First-principles data

crystal  system  theory  distance between the closest pair of antimony and carbon atoms [Å]
gaseous Sb(CF3)2⁺  singlet, rearranged, cation of: bis(trifluoromethyl)antimony  ωB97X-D3(BJ)  2.222